DFT (r2SCAN) gives indium and tantalum co-doped tetragonal-phase ZrO2 (P42/nmc), at 12.5% and 12.5% of cation sites, respectively (fully relaxed Zr24In4Ta4O64 supercell, one special quasi-random structure) (remark: the same calculation in r2SCAN+rVV10 missed its lab check; the tetragonal cell is distorted, and is tetragonal only on average) a mean static permittivity (at fixed strain) of 57.6, a lowest principal static permittivity (at fixed strain) of 18.5, a middle principal static permittivity (at fixed strain) of 55.0 and a highest principal static permittivity (at fixed strain) of 99.2.

r²SCAN+rVV10 with PBEsol's Born charges and ε∞ predicts that perovskite CaTiO3 with 2 Nb for Ti and 1 Ca vacancy in 8 formula units (lowest arrangement found, stress-free, space group P1, pseudocubic axes a ≤ b ≤ c, single domain at 0 K and fixed strain) (remark: this method missed its lab check; the cell is polar, so this may be a frozen ferroelectric's response; r2SCAN+rVV10 overestimates undoped CaTiO3's permittivity) has a mean static permittivity of 107, a static permittivity along a of 128, a static permittivity along b of 106 and a static permittivity along c of 87.1.

DFT (LDA) predicts that Gd-doped rutile TiO2 with 2 Gd replacing Ti and 1 O vacancy per 12 formula units (energetically most favorable arrangement found, no external stress, P1 space group, axes of the rutile parent cell with a ≤ b, single-domain fixed-cell response at 0 K) (remark: the same calculation in r2SCAN+rVV10 missed its lab check; the rutile cell is partly reconstructed; the rutile cell can't hold a distortion that may lower it; the cell is polar, so this may be a frozen ferroelectric's response; undoped rutile TiO2 comes out much too soft) has a mean static permittivity of 58.8, a static permittivity along a of 32.1, a static permittivity along b of 30.6 and a static permittivity along c of 114.

hybrid DFT (HSE06) gives beryllium-doped tetragonal HfO2 (space group P42/nmc) with Be on 6.25% of its cation sites and compensating vacancies on 3.12% of its O sites (fully relaxed Hf30Be2O62 supercell, one special quasi-random structure) (remark: the same calculation in r2SCAN+rVV10 missed its lab check; the tetragonal cell is distorted, and is tetragonal only on average) a mean static permittivity (at fixed strain) of 31.0, a lowest principal static permittivity (at fixed strain) of 21.3, a middle principal static permittivity (at fixed strain) of 28.5 and a highest principal static permittivity (at fixed strain) of 43.3.

DFT (LDA) predicts that polar orthorhombic (Pca21) HfO2 with Sc on 3.12% of the cation sites and Ta on 3.12% of the cation sites (fully relaxed Hf30ScTaO64 supercell, one special quasi-random structure) has a mean static permittivity (at fixed strain) of 21.4, a static permittivity along the long axis a (at fixed strain) of 19.3, a static permittivity along b (at fixed strain) of 23.7 and a static permittivity along the polar axis c (at fixed strain) of 21.2.

DFT (r2SCAN) predicts that tetragonal (P42/nmc) ZrO2 (clamped to the polar phase's (111) plane at +1% biaxial strain, in its own lowest orientation) (remark: the same calculation in r2SCAN+rVV10 missed its lab check) has a mean static permittivity (at fixed strain) of 64.1, a static permittivity normal to the film (at fixed strain, with its fourfold axis at about 55° to the film's normal) of 43.6, a lowest principal static permittivity (at fixed strain) of 17.7, a middle principal static permittivity (at fixed strain) of 58.8 and a highest principal static permittivity (at fixed strain) of 115.7.

r²SCAN+rVV10 gives Ca-substituted m-phase Hf0.5Zr0.5O2 (P21/c) with a Ca cation fraction of 3.12% and a compensating O-vacancy fraction of 1.56% (coherent with the (001) plane of the polar phase at +1% biaxial strain, in its own most stable orientation, one SQS supercell (Zr16Hf15CaO63)) (remark: not checked against measurements) a mean static permittivity (at fixed strain) of 19.0, a static permittivity normal to the film (at fixed strain, with its long axis along the film's normal and its twofold axis in the film's plane) of 15.8, a mean optical permittivity of 4.70, a lowest principal static permittivity (at fixed strain) of 15.5, a middle principal static permittivity (at fixed strain) of 20.6 and a highest principal static permittivity (at fixed strain) of 20.9.

DFT (PBEsol) predicts that the tetragonal P42/nmc phase of ZrO2 in which aluminum replaces 12.5% of the cations, filling consecutive cation planes normal to the polar phase's b axis one at a time, and 3.12% of the oxygen atoms are removed for charge balance (unstrained Zr28Al4O62 supercell) (remark: the same calculation in r2SCAN+rVV10 missed its lab check) has a mean static permittivity (at fixed strain) of 38.5, a lowest principal static permittivity (at fixed strain) of 24.4, a middle principal static permittivity (at fixed strain) of 41.3 and a highest principal static permittivity (at fixed strain) of 49.7.

r²SCAN+rVV10 gives tetragonal (P42/nmc) ZrO2 with Ge on 12.5% of the cation sites, with the dopants filling adjacent cation planes in turn, normal to the polar phase's a axis (stress-free, Zr28Ge4O64 cell) (remark: this method missed its lab check; the tetragonal cell is distorted, and is tetragonal only on average) a mean static permittivity (at fixed strain) of 34.9, a lowest principal static permittivity (at fixed strain) of 20.4, a middle principal static permittivity (at fixed strain) of 41.7 and a highest principal static permittivity (at fixed strain) of 42.7.

DFT (r2SCAN) predicts that polar orthorhombic (Pca21) ZrO2 with Al on 6.25% of the cation sites and compensating vacancies on 1.56% of the O sites ((001) film at -2% biaxial strain, one quasi-random Zr30Al2O63 cell) (remark: not checked against measurements) has a mean static permittivity (at fixed strain) of 28.4, a static permittivity normal to the film (at fixed strain) of 38.3, a mean optical permittivity of 4.94, a static permittivity along the long axis a (at fixed strain) of 21.0, a static permittivity along b (at fixed strain) of 25.9 and a static permittivity along the polar axis c (at fixed strain) of 38.3.

DFT (LDA) gives monoclinic (P21/c) HfO2 with Co on 3.12% of the cation sites and compensating vacancies on 1.56% of the O sites (stress-free, one quasi-random Hf31CoO63 cell) (remark: the gap is narrow, which makes responses unsure) a mean static permittivity (at fixed strain) of 17.3, a lowest principal static permittivity (at fixed strain) of 14.3, a middle principal static permittivity (at fixed strain) of 18.1 and a highest principal static permittivity (at fixed strain) of 19.5.

DFT (r2SCAN) predicts that the polar Pca2₁ phase of Hf0.5Zr0.5O2 with 6.25 cat.% Ge ((111) film, equibiaxial strain -1%, one SQS realization, cell contents Hf15Zr15Ge2O64) (remark: not checked against measurements) has a mean static permittivity (at fixed strain) of 24.8, a static permittivity normal to the film (at fixed strain) of 26.6, a mean optical permittivity of 4.82, a static permittivity along the long axis a (at fixed strain) of 19.5, a static permittivity along b (at fixed strain) of 27.1 and a static permittivity along the polar axis c (at fixed strain) of 27.7.

DFT (r2SCAN) gives monoclinic (P21/c) HfO2 with Si on 12.5% of the cation sites, with the dopants clustered on neighbouring sites (stress-free, Hf28Si4O64 cell) (remark: the monoclinic phase is strongly distorted) a mean static permittivity (at fixed strain) of 23.7, a lowest principal static permittivity (at fixed strain) of 16.4, a middle principal static permittivity (at fixed strain) of 19.2 and a highest principal static permittivity (at fixed strain) of 35.6.

DFT (LDA) gives Al-Ta co-doped m-HfO2 (P21/c), 6.25 cat% Al and 6.25 cat% Ta (coherent with the (001) plane of the polar phase at +2% biaxial strain, in its own most stable orientation, one SQS supercell (Hf28Al2Ta2O64)) (remark: not checked against measurements) a mean static permittivity (at fixed strain) of 18.0, a static permittivity normal to the film (at fixed strain, with its long axis in the film's plane and its twofold axis in the film's plane) of 20.4, a mean optical permittivity of 4.97, a lowest principal static permittivity (at fixed strain) of 15.1, a middle principal static permittivity (at fixed strain) of 18.3 and a highest principal static permittivity (at fixed strain) of 20.5.

r²SCAN+rVV10 with PBEsol's Born charges and ε∞ predicts that rutile TiO2 with 2 Zr for Ti in 8 formula units (one quasi-random cell, stress-free, space group P1, the ideal rutile cell's axes a ≤ b, single domain at 0 K and fixed strain) (remark: this method missed its lab check; the cell is polar, so this may be a frozen ferroelectric's response; undoped rutile TiO2 comes out much too soft) has a mean static permittivity of 118, a static permittivity along a of 112, a static permittivity along b of 140 and a static permittivity along c of 101.

DFT (r2SCAN) predicts that tetragonal (P42/nmc) ZrO2 with La on 12.5% of the cation sites and compensating vacancies on 3.12% of the O sites, with the dopants filling adjacent cation planes in turn, normal to the polar phase's a axis (stress-free, Zr28La4O62 cell) (remark: the same calculation in r2SCAN+rVV10 missed its lab check; the tetragonal cell is distorted, and is tetragonal only on average; the cell is held, and may deform if free; functionals disagree widely) has a mean static permittivity (at fixed strain) of 49.5, a lowest principal static permittivity (at fixed strain) of 29.2, a middle principal static permittivity (at fixed strain) of 37.2 and a highest principal static permittivity (at fixed strain) of 82.2.